Computed values

cubic La<sub>3</sub>GaO [No. 221]; r2SCAN+rVV10, for the best-conducting or the mean polarisation (remark: above a zero of ε1 at 1.09 eV that is too damped to count); energy of the lowest-lying plasmon mode for the most conducting or the mean polarization: 8.39 eV
orthorhombic BaAu<sub>2</sub>SiSe<sub>4</sub> [No. 23]; r2SCAN+rVV10, harmonic; r2SCAN minimum phonon frequency ω<sub>min</sub> over cell-doubling modes (< 0 if imaginary): 12 cm-1; r2SCAN wavenumber of the highest optical mode at Γ excluding the non-analytical term: 414 cm-1; lowest zone-center optical phonon frequency from r2SCAN (imaginary modes shown as negative): 28 cm-1; r²SCAN mean phonon frequency: 146 cm-1; zero-point energy (ZPE) calculated with r2SCAN: 27.1 meV per atom; upper bound of the lowest-frequency phonon gap divided by its lower bound (r²SCAN including dispersion interactions, 1 without a gap): 1.086